Calculations on C hopping between interstitial positions in TiAl₃ (titanium trialuminide) (space group #139) with RPBE on rescaled r2SCAN geometries (remark: not checked against measurements) yield a diffusion barrier in the (001) plane without zero-point correction of 2.02 eV and a ZPE-corrected (001) in-plane migration barrier (ZPE from r2SCAN) of 1.98 eV. With RPBE on rescaled r2SCAN geometries, we obtain for N hopping between interstitial positions in TiSi₂ (titanium disilicide) (space group #70) (cell axes in order of increasing length a, b, c) (remark: not checked against measurements) a diffusion barrier in the (001) plane without zero-point correction of 0.85 eV and a ZPE-corrected (001) in-plane migration barrier (ZPE from r2SCAN) of 0.81 eV. Calculations on B hopping between interstitial positions in Co (cobalt) (space group #194) (ferromagnetic phase) with RPBE (remark: this method missed its lab check on diffusivities) yield a diffusion barrier in the (001) plane without zero-point correction of 0.90 eV and an Em in the (001) plane (incl. ZPE) of 0.86 eV. With RPBE on rescaled r2SCAN geometries, we obtain for F hopping between interstitial positions in Ta₂N (ditantalum nitride) (space group #162) (remark: not checked against measurements; reaching this path from the most stable site may cost more) a diffusion barrier in the (001) plane without zero-point correction of 0.79 eV and a ZPE-corrected (001) in-plane migration barrier (ZPE from r2SCAN) of 0.74 eV.